Calculated properties

| Compound | Functional | Result |
|---|---|---|
| CeO<sub>2</sub>(110) on a SrTiO<sub>3</sub>(110) substrate | r²SCAN+rVV10 | ideal work of separation (W<sub>sep</sub>) 1.27 J m-2; shortest interatomic distance across the interface 2.27 angstrom; interfacial dipole energy -1.03 eV |
| Sc<sub>2</sub>O<sub>2</sub>S(0001) on a Zn<sub>2</sub>SnO<sub>4</sub>(101) [spinel (111)] substrate | r²SCAN+rVV10 | ideal work of separation (W<sub>sep</sub>) 1.29 J m-2; shortest interatomic distance across the interface 1.84 angstrom; interfacial dipole energy 1.20 eV |
| cubic CdS(110) on an AlInAs<sub>2</sub>(100) [zincblende (110)] substrate, fit 3 | r²SCAN+rVV10 | ideal work of adhesion 0.70 J m-2; shortest interatomic distance across the interface 2.28 angstrom; dipole at the interface 0.00 eV |
| MoSe<sub>2</sub>(0001) on a Ba<sub>5</sub>Ta<sub>4</sub>O<sub>15</sub>(0001) substrate | r²SCAN+rVV10 | ideal work of separation (W<sub>sep</sub>) 0.38 J m-2; shortest interatomic distance across the interface 3.46 angstrom; interfacial dipole energy 0.41 eV |